DFT results

1. Ir(111)-(2×2)-O (θ = 1/4, fcc sites), C atom (bonded to 2 O and C) of intact adsorbed acetic acid, areal coverage of 0.98 per square nanometer: PBEsol ΔSCF on r2SCAN+rVV10 geometries (remark: not checked against measurements; at best metastable, as a reacted form is lower) C 1s core-level shift (CLS) referenced to C with 2 O and one C as neighbors in the free AcOH molecule, with the surface's pre-adsorption work function added -1.80 eV